compound & space group & case & method & substitution energy [eV] \\
\hline
Nb5Te4 & I4/m & Mg substituting for Nb (7-fold site), 1 in 15 & r²SCAN & -0.77 \\